DFT results

compound & space group & method & result \\
\hline
AlNbO$_4$ & I4$_1$md, no. 109 & r2SCAN meta-GGA & crystallographic density D$_x$ 4.94 g/cm3; E$_{compound}$ − E$_{competing}$ phases 58 meV/atom; E$_{coh}$ 6.60 eV/atom \\
CaAuI & P4/nmm, no. 129 & optB86b-vdW & crystallographic density D$_x$ 7.25 g/cm3; DOS at E$_F$ 0.10 per eV per atom \\